rutile GeO₂ (P4₂/mnm), As replacing Ge neighboring N replacing O, charge +1, spin 1/2, about Cs symmetry, nucleus: Ge with 5 O at 1.85 to 1.94 Å and 1 N at 1.93 Å, 1.93 Å from the atom with the most spin by HSE06 hybrid DFT (remark: the isotropic part lacks core polarization) => principal HFCC A(⁷³Ge), smallest in magnitude 16.4 MHz, ⁷³Ge A-tensor principal component (second largest in magnitude) 16.7 MHz, ⁷³Ge principal hyperfine coupling constant (largest in magnitude) 18.0 MHz
α-Ge, S–vacancy pair, at the measured lattice, charge +1, spin 1/2, about Cs symmetry, nucleus: Ge with 3 Ge at 2.47 to 2.54 Å, 3.52 Å from the atom with the most spin, mean of 2 alike by HSE06 hybrid DFT (remark: probably depends on the cell's size; sensitive to the k-mesh; the isotropic part lacks core polarization) => principal HFCC A(⁷³Ge), smallest in magnitude -35.0 MHz, ⁷³Ge A-tensor principal component (second largest in magnitude) -36.0 MHz, ⁷³Ge principal hyperfine coupling constant (largest in magnitude) -41.6 MHz
zinc-blende SiGe (F-43m), Cd on Si's site, an ordered alloy, charge 0, spin 1, about C3v symmetry, nucleus: Ge with 3 Si at 2.37 Å and 1 Cd at 2.50 Å, 4.21 Å from the atom with the most spin by HSE06 hybrid DFT (remark: the ground state is unsure; probably depends on the cell's size; rough, as it's sensitive to the k-mesh; the isotropic part lacks core polarization) => principal HFCC A(⁷³Ge), smallest in magnitude 4.46 MHz, ⁷³Ge A-tensor principal component (second largest in magnitude) 4.46 MHz, ⁷³Ge principal hyperfine coupling constant (largest in magnitude) 5.54 MHz